AlBAs<sub>2</sub> in R3m was studied in CAM-B3LYP, where its calculated smallest direct gap equals 4.508 eV.